Simulation summary

CdZnS2 (space group P-4m2), -0.5% biaxial strain in the (110) plane by DFT (PBE) → low-frequency dielectric constant 9.9
Pt2Ni4FeMn (space group P-4m2, No. 115) by DFT (PBE) → cell length a 3.699 angstrom, c lattice constant 7.398 angstrom, density 12.07 g/cm3, mean nearest-neighbour distance 2.598 angstrom
SnCdZn3Ag3 (space group Pmm2, No. 25) by SevenNet-0 (machine-learned potential) → GH 8.49 GPa, Hill Young's modulus EH 24.38 GPa, VRH Poisson's ratio 0.435, speed of sound (longitudinal, polycrystalline) 3.017 km/s, transverse acoustic velocity vT in polycrystalline form 1.021 km/s, Debye temperature from elastic constants 129.3 K
AlScGaInSe6 (space group Cm, No. 8) by DFT (PBE) → ΔEf -0.79 eV/atom